Relaxed structures from a DFT study of these cases:
- the reaction Zr(OCH3)3* + F* + CH3OH(g) → Zr(OCH3)4* + HF(g) at a top Zr atom (originally bonded to 6 F) on amorphous ZrF4
- the reaction Zr(OCH3)4* → Zr vacancy + Zr(OCH3)4(g) at a top Zr atom (originally bonded to 6 F) on amorphous ZrF4
- the reaction Zr* + 4 F* → Zr vacancy + ZrF4(g) at a top Zr atom (originally bonded to 6 F) on amorphous ZrF4
- the reaction Zr* + 4 F* + 4 CH3OH(g) → Zr vacancy + Zr(OCH3)4(g) + 4 HF(g) at a top Zr atom (originally bonded to 6 F) on amorphous ZrF4
- the reaction Zr(OCH3)3* + F* + Si(CH3)3(OCH3)(g) → Zr(OCH3)4* + SiF(CH3)3(g) at a top Zr atom (originally bonded to 6 F) on amorphous ZrF4
- the reaction Zr* + 4 F* + 4 Si(CH3)3(OCH3)(g) → Zr vacancy + Zr(OCH3)4(g) + 4 SiF(CH3)3(g) at a top Zr atom (originally bonded to 6 F) on amorphous ZrF4
- a top Zr atom (originally bonded to 6 F) carrying 3 OCH3 (the surface has 3 F fewer) on amorphous ZrF4
- a top Zr atom (originally bonded to 6 F) carrying 4 OCH3 (the surface has 4 F fewer) on amorphous ZrF4

They can include metastable forms and reference structures, such as a clean host or a free molecule. Learned potentials proposed many of the starting structures, and made any amorphous part.

A slab (C4F80H12O4Zr21), relaxed in r2SCAN+rVV10 with the first 29 atoms held:
121
Lattice="11.8 0 0 0 11.8 0 0 0 32.5" pbc="T T F"
F 5.17 3.667 6
F 0.532 4.225 6.299
F 5.885 0.834 6.603
F 3.021 1.759 6.646
F 0.841 9.251 6.901
F 9.832 0.775 7.142
Zr 4.769 2.257 7.186
F 8.232 7.753 7.41
F 10.081 3.403 7.685
F 5.358 6.38 7.696
F 0.776 6.566 7.722
Zr 11.765 4.638 8.037
F 10.121 5.927 7.964
F 6.467 2.883 8.49
F 3.026 7.664 8.563
Zr 1.106 8.451 8.568
F 0.235 2.608 8.72
F 3.941 3.478 8.74
F 10.767 8.273 8.673
F 2.725 10.107 8.707
Zr 10.246 1.605 8.767
F 4.37 0.72 8.857
F 1.751 4.505 8.991
F 11.655 0.06 9.06
Zr 8.93 7.241 9.077
F 4.989 9.115 9.229
Zr 4.928 7.051 9.395
F 8.822 0.213 9.552
F 8.221 5.291 9.582
F 6.931 7.451 9.728
F 8.898 2.827 9.781
F 8.552 9.271 9.763
Zr 4.124 10.904 9.948
F 6.302 10.958 10.008
F 11.153 4.884 10.118
F 5.772 5.21 10.114
F 0.648 9.688 10.089
F 3.424 5.921 10.161
F 0.807 7.099 10.233
Zr 7.033 3.534 10.336
Zr 3.117 3.914 10.584
F 2.226 11.665 10.558
F 10.867 1.401 10.849
F 2.163 2.31 10.879
F 5.018 3.059 10.914
F 9.99 7.012 10.887
F 7.036 1.693 11.023
F 10.268 10.573 11.141
Zr 8.088 10.817 11.072
Zr 0.271 11.532 11.136
F 3.505 9.539 11.354
F 1.43 4.765 11.494
F 4.964 7.512 11.475
F 4.49 0.292 11.558
Zr 11.693 6.113 11.79
F 7.763 4.097 12.143
F 2.423 7.322 12.259
F 8.244 9.213 12.319
F 8.863 0.34 12.371
F 3.757 4.556 12.438
F 0.789 10.156 12.53
F 6.545 11.063 12.47
F 0.658 0.904 12.74
F 11.578 7.892 12.728
F 10.178 5.092 12.756
F 8.126 6.674 13.039
Zr 3.878 8.33 13.082
F 0.679 5.671 13.627
F 5.97 8.379 13.616
F 4.362 10.282 13.58
Zr 5.177 0.478 13.655
F 3.119 0.793 13.694
F 5.094 2.547 13.701
F 9.268 2.527 13.835
F 6.188 5.071 13.925
F 10.516 10.859 13.881
F 7.127 1.048 14.132
F 0.365 3.191 14.057
Zr 8.458 4.75 14.099
F 4.199 6.621 14.13
Zr 7.91 8.335 14.348
F 2.323 8.873 14.299
F 2.756 3.105 14.419
Zr 9.174 0.587 14.504
Zr 4.298 4.459 14.519
F 9.914 8.425 14.527
Zr 0.152 9.313 14.493
F 8.15 10.452 14.569
Zr 1.36 1.472 14.797
F 1.16 11.147 14.818
F 11.091 1.116 15.175
F 7.575 3.618 15.331
F 8.161 6.415 15.346
F 0.446 7.517 15.285
F 5.107 0.072 15.477
O 10.127 4.65 15.451
Zr 0.526 4.823 15.547
O 2.67 5.276 15.643
F 7.071 8.581 16.025
F 4.989 3.915 16.187
F 11.376 9.789 16.245
F 8.726 0.718 16.326
F 2.474 0.996 16.261
O 0.872 2.98 16.398
H 2.629 7.174 16.496
C 3.128 6.215 16.635
H 4.209 6.363 16.556
H 9.349 3.181 16.723
C 9.687 4.214 16.774
H 8.877 4.854 17.119
O 0.369 5.694 17.225
H 10.512 4.287 17.477
H 2.914 5.819 17.627
H 0.001 7.648 17.732
C 1.233 2.772 17.772
H 2.315 2.834 17.886
H 0.901 1.783 18.083
C 0.044 6.659 18.192
H 0.75 3.534 18.384
H 10.87 6.428 18.634
H 0.795 6.655 18.985

A slab (C4F80H12O4Zr21), relaxed in r2SCAN+rVV10 with the first 29 atoms held:
121
Lattice="11.8 0 0 0 11.8 0 0 0 32.5" pbc="T T F"
F 5.17 3.667 6
F 0.532 4.225 6.299
F 5.885 0.834 6.603
F 3.021 1.759 6.646
F 0.841 9.251 6.901
F 9.832 0.775 7.142
Zr 4.769 2.257 7.186
F 8.232 7.753 7.41
F 10.081 3.403 7.685
F 5.358 6.38 7.696
F 0.776 6.566 7.722
Zr 11.765 4.638 8.037
F 10.121 5.927 7.964
F 6.467 2.883 8.49
F 3.026 7.664 8.563
Zr 1.106 8.451 8.568
F 0.235 2.608 8.72
F 3.941 3.478 8.74
F 10.767 8.273 8.673
F 2.725 10.107 8.707
Zr 10.246 1.605 8.767
F 4.37 0.72 8.857
F 1.751 4.505 8.991
F 11.655 0.06 9.06
Zr 8.93 7.241 9.077
F 4.989 9.115 9.229
Zr 4.928 7.051 9.395
F 8.822 0.213 9.552
F 8.221 5.291 9.582
F 6.93 7.447 9.726
F 8.905 2.832 9.792
F 8.54 9.277 9.757
Zr 4.115 10.901 9.954
F 6.293 10.958 10.014
F 11.172 4.904 10.098
F 5.77 5.206 10.103
F 0.64 9.689 10.092
F 3.424 5.921 10.156
F 0.824 7.105 10.241
Zr 7.032 3.534 10.328
Zr 3.12 3.915 10.582
F 2.217 11.65 10.571
F 10.865 1.399 10.854
F 2.183 2.301 10.873
F 5.014 3.061 10.911
F 10.017 7.061 10.878
F 7.024 1.688 10.993
F 10.245 10.574 11.137
Zr 8.08 10.824 11.071
Zr 0.256 11.525 11.143
F 3.519 9.513 11.361
F 1.433 4.743 11.507
F 4.991 7.487 11.484
F 4.474 0.284 11.568
Zr 11.699 6.11 11.795
F 7.69 4.088 12.167
F 2.47 7.247 12.258
F 8.191 9.197 12.306
F 8.828 0.389 12.354
F 3.792 4.583 12.437
F 0.754 10.169 12.543
F 6.548 11.084 12.475
F 10.143 5.079 12.585
F 0.675 0.921 12.735
F 11.641 7.874 12.772
F 8.073 6.634 13.027
Zr 3.892 8.283 13.089
F 0.712 5.691 13.645
F 4.429 10.237 13.574
Zr 5.157 0.452 13.664
F 3.103 0.745 13.719
F 5.049 2.526 13.658
F 5.948 8.268 13.676
F 10.478 10.917 13.79
F 9.16 2.618 13.895
F 0.316 3.225 14.049
F 6.206 4.972 14.026
Zr 8.437 4.745 14.092
F 7.097 1.07 14.158
F 4.121 6.564 14.244
F 2.335 8.935 14.188
F 2.694 3.107 14.315
Zr 7.914 8.325 14.341
F 9.923 8.39 14.428
Zr 9.142 0.579 14.499
Zr 4.262 4.414 14.516
Zr 0.115 9.32 14.523
F 8.146 10.453 14.54
Zr 1.32 1.476 14.78
F 1.11 11.156 14.874
F 11.046 1.143 15.125
F 10.262 4.925 15.052
F 8.227 6.464 15.33
F 5.092 0.05 15.489
O 0.552 7.595 15.511
Zr 0.543 4.812 15.553
F 7.846 3.881 15.66
O 2.661 5.114 15.856
F 7.117 8.615 16.031
F 4.999 3.709 16.098
F 11.053 9.93 16.129
F 2.466 1.054 16.242
F 8.726 0.651 16.326
O 0.761 2.931 16.369
H 2.372 7.649 16.503
C 1.365 8.062 16.581
H 1.482 9.161 16.578
C 3.073 5.28 17.235
O 11.677 5.445 17.22
H 3.94 5.944 17.285
H 10.469 7.102 17.427
H 0.915 7.808 17.543
H 9.659 5.532 17.623
C 0.68 2.522 17.74
H 3.343 4.312 17.654
H 0.001 1.67 17.812
H 2.256 5.718 17.806
C 10.576 6.09 17.827
H 1.666 2.229 18.096
H 0.289 3.348 18.331
H 10.736 6.139 18.906

A slab (C4F80H12O4Zr21), relaxed in r2SCAN+rVV10 with the first 29 atoms held:
121
Lattice="11.8 0 0 0 11.8 0 0 0 32.5" pbc="T T F"
F 5.17 3.667 6
F 0.532 4.225 6.299
F 5.885 0.834 6.603
F 3.021 1.759 6.646
F 0.841 9.251 6.901
F 9.832 0.775 7.142
Zr 4.769 2.257 7.186
F 8.232 7.753 7.41
F 10.081 3.403 7.685
F 5.358 6.38 7.696
F 0.776 6.566 7.722
Zr 11.765 4.638 8.037
F 10.121 5.927 7.964
F 6.467 2.883 8.49
F 3.026 7.664 8.563
Zr 1.106 8.451 8.568
F 0.235 2.608 8.72
F 3.941 3.478 8.74
F 10.767 8.273 8.673
F 2.725 10.107 8.707
Zr 10.246 1.605 8.767
F 4.37 0.72 8.857
F 1.751 4.505 8.991
F 11.655 0.06 9.06
Zr 8.93 7.241 9.077
F 4.989 9.115 9.229
Zr 4.928 7.051 9.395
F 8.822 0.213 9.552
F 8.221 5.291 9.582
F 6.93 7.447 9.726
F 8.905 2.832 9.792
F 8.54 9.277 9.757
Zr 4.115 10.901 9.954
F 6.293 10.958 10.014
F 11.172 4.904 10.097
F 5.77 5.206 10.103
F 0.64 9.689 10.092
F 3.424 5.92 10.156
F 0.824 7.105 10.241
Zr 7.032 3.534 10.328
Zr 3.12 3.915 10.582
F 2.217 11.65 10.572
F 10.865 1.399 10.854
F 2.183 2.301 10.872
F 5.014 3.061 10.91
F 10.017 7.061 10.878
F 7.024 1.688 10.993
F 10.245 10.574 11.137
Zr 8.08 10.824 11.071
Zr 0.256 11.524 11.143
F 3.52 9.514 11.362
F 1.433 4.744 11.507
F 4.991 7.487 11.483
F 4.475 0.284 11.568
Zr 11.699 6.109 11.794
F 7.69 4.088 12.166
F 2.471 7.247 12.257
F 8.192 9.198 12.306
F 8.828 0.389 12.354
F 3.792 4.584 12.437
F 0.754 10.169 12.543
F 6.548 11.084 12.475
F 10.144 5.079 12.584
F 0.676 0.922 12.735
F 11.641 7.874 12.772
F 8.074 6.634 13.027
Zr 3.892 8.283 13.089
F 0.712 5.691 13.645
F 4.429 10.237 13.575
Zr 5.157 0.452 13.665
F 3.103 0.745 13.719
F 5.049 2.526 13.658
F 5.95 8.268 13.674
F 10.479 10.917 13.79
F 9.16 2.619 13.895
F 0.317 3.226 14.047
F 6.207 4.972 14.026
Zr 8.437 4.745 14.092
F 7.097 1.07 14.158
F 4.122 6.564 14.244
F 2.335 8.935 14.188
F 2.694 3.108 14.315
Zr 7.915 8.325 14.341
F 9.923 8.391 14.429
Zr 9.142 0.579 14.499
Zr 4.262 4.414 14.516
Zr 0.116 9.32 14.524
F 8.147 10.453 14.54
Zr 1.32 1.478 14.78
F 1.111 11.157 14.874
F 11.046 1.144 15.125
F 10.262 4.927 15.051
F 8.226 6.465 15.33
F 5.093 0.052 15.49
O 0.552 7.594 15.511
Zr 0.543 4.813 15.552
F 7.847 3.882 15.661
O 2.661 5.114 15.856
F 7.115 8.615 16.03
F 4.999 3.709 16.097
F 11.054 9.929 16.13
F 2.466 1.057 16.243
F 8.727 0.65 16.326
O 0.759 2.932 16.368
H 2.371 7.647 16.505
C 1.365 8.061 16.581
H 1.484 9.16 16.575
C 3.074 5.278 17.235
O 11.676 5.446 17.22
H 3.944 5.937 17.286
H 10.474 7.106 17.428
H 0.914 7.811 17.543
H 9.658 5.539 17.617
C 0.666 2.517 17.736
H 3.337 4.308 17.655
H 11.783 1.667 17.8
H 2.258 5.721 17.805
C 10.576 6.092 17.825
H 1.648 2.22 18.099
H 0.272 3.343 18.327
H 10.733 6.137 18.905

A slab (C4F80H12O4Zr21), relaxed in r2SCAN+rVV10 with the first 29 atoms held:
121
Lattice="11.8 0 0 0 11.8 0 0 0 32.5" pbc="T T F"
F 5.17 3.667 6
F 0.532 4.225 6.299
F 5.885 0.834 6.603
F 3.021 1.759 6.646
F 0.841 9.251 6.901
F 9.832 0.775 7.142
Zr 4.769 2.257 7.186
F 8.232 7.753 7.41
F 10.081 3.403 7.685
F 5.358 6.38 7.696
F 0.776 6.566 7.722
Zr 11.765 4.638 8.037
F 10.121 5.927 7.964
F 6.467 2.883 8.49
F 3.026 7.664 8.563
Zr 1.106 8.451 8.568
F 0.235 2.608 8.72
F 3.941 3.478 8.74
F 10.767 8.273 8.673
F 2.725 10.107 8.707
Zr 10.246 1.605 8.767
F 4.37 0.72 8.857
F 1.751 4.505 8.991
F 11.655 0.06 9.06
Zr 8.93 7.241 9.077
F 4.989 9.115 9.229
Zr 4.928 7.051 9.395
F 8.822 0.213 9.552
F 8.221 5.291 9.582
F 6.931 7.462 9.713
F 8.552 9.278 9.747
F 8.895 2.824 9.786
Zr 4.12 10.901 9.956
F 6.299 10.954 10.02
F 11.143 4.916 10.081
F 5.798 5.228 10.094
F 0.643 9.692 10.085
F 3.453 5.896 10.204
F 0.826 7.106 10.234
Zr 7.027 3.542 10.318
Zr 3.078 3.893 10.595
F 2.237 11.634 10.583
F 2.123 2.276 10.787
F 10.864 1.404 10.856
F 4.996 3.128 10.944
F 10 7.086 10.887
F 6.989 1.703 10.999
F 10.256 10.577 11.142
Zr 8.095 10.811 11.065
Zr 0.272 11.537 11.157
F 3.564 9.52 11.382
F 1.391 4.76 11.476
F 5.029 7.49 11.484
F 4.488 0.291 11.58
Zr 11.672 6.123 11.772
F 7.734 4.077 12.131
F 2.503 7.261 12.248
F 8.835 0.38 12.347
F 8.211 9.186 12.301
F 10.13 5.062 12.547
F 0.783 10.153 12.526
F 6.567 11.076 12.478
F 3.57 4.351 12.587
F 0.701 0.908 12.739
F 11.654 7.898 12.745
F 8.089 6.631 13.007
Zr 3.932 8.27 13.093
F 0.639 5.725 13.623
F 4.462 10.239 13.604
Zr 5.19 0.448 13.666
F 3.118 0.773 13.724
F 5.158 2.524 13.677
F 5.976 8.256 13.708
F 9.165 2.585 13.831
F 10.516 10.897 13.799
F 6.241 4.944 13.932
F 0.931 3.292 13.989
Zr 8.453 4.712 14.054
F 7.133 1.003 14.216
F 4.145 6.506 14.174
F 2.376 8.915 14.2
Zr 7.963 8.301 14.335
F 9.971 8.362 14.432
Zr 9.195 0.564 14.478
Zr 0.173 9.289 14.507
F 8.193 10.423 14.541
Zr 4.334 4.38 14.596
F 1.145 11.119 14.824
Zr 1.415 1.46 14.875
F 11.108 1.235 14.986
F 10.313 4.783 14.984
F 3.141 2.796 15.066
F 8.31 6.415 15.3
F 5.032 0.123 15.504
O 0.628 7.538 15.504
F 7.867 3.824 15.609
Zr 0.558 4.924 15.566
O 2.671 5.15 15.847
F 7.197 8.558 16.044
F 11.132 9.878 16.127
F 5.251 4.176 16.223
F 8.875 0.628 16.325
O 0.672 3.006 16.346
F 2.155 0.857 16.517
H 2.426 7.557 16.541
C 1.426 7.991 16.6
H 1.556 9.086 16.602
O 11.593 5.519 17.205
C 2.925 4.981 17.273
H 10.445 7.222 17.39
H 11.337 1.735 17.52
H 3.131 3.933 17.49
H 9.568 5.681 17.533
H 0.951 7.734 17.548
C 0.254 2.55 17.641
H 3.781 5.59 17.559
H 2.051 5.306 17.838
C 10.497 6.2 17.778
H 1.118 2.188 18.196
H 11.578 3.372 18.173
H 10.616 6.23 18.864
